DFT results

At the PBEsol level, NpPd3 intermetallic (P63/mmc) shows a DOS within ~0.4 eV of E_F of 1.903 states/eV per atom, a spin polarization P close to the Fermi level of 93.14 % and a largest on-site spin moment of 3.122 μ_B. Measurements on NpPd3 (AuCu3 type, Pm-3m) find an ordered moment of 2 μB (for Np, neutron diffraction or Mössbauer). According to PET-OMat-S (machine-learned potential), Sr4AuCu3 intermetallic (Pmm2) has an arithmetic mean of the Voigt and Reuss shear moduli of 15.08 GPa, a modulus of elasticity (Hill average) of 38.72 GPa, a ν (Hill average) of 0.284, a longitudinal sound velocity v_l (polycrystalline) of 3.066 km/s, a speed of sound (shear waves, polycrystal) of 1.685 km/s and an elastic-constant Debye temperature T_D of 182.3 K.